First-principles data

Compound  System  Functional  Remark  Result
t-HfO₂ (101) slab in vacuum (P42/nmc, 5 cation layers)  indexed in a 3.6 × 3.6 × 5.2 Å basis, double-sided NH₃ adsorption, 3 per side per 45 Å² cell  r2SCAN+rVV10  not checked against measurements; it may have no barrier to the lower form; only metastable  mean bond length of surface oxygen with 4 cation neighbours 2.18 Å; mean Bader charge of 4-coordinate oxygen at the surface -1.34 e
free-standing Hf₀.₅Zr₀.₅O₂ slab (parent phase: polar orthorhombic Pca21, orientation: (111), cation layers: 5)  c-axis polarization, Hf and Zr occupying alternate planes, 1×2 lateral cell, adsorbed F⁻ on the positive face and F on O sites on the negative face, each at a coverage of 1 per 91 Å²  r2SCAN+rVV10  not checked against measurements  average bond length d_avg of O coordinated to 4 metal atoms at the surface with negative polarization charge 2.19 Å; average partial charge (Bader) of O with cation coordination number 4 at the negative polar surface -1.33 e
free-standing ZrO₂ slab (parent phase: polar orthorhombic Pca21, orientation: (100), cation layers: 6)  polar axis [001], Cl-substituted surfaces, 1 O per 26 Å² on each face exchanged for 2 Cl apiece  r2SCAN+rVV10  not checked against measurements  mean bond length of surface oxygen with 4 cation neighbours 2.20 Å; mean Bader charge of 4-coordinate oxygen at the surface -1.35 e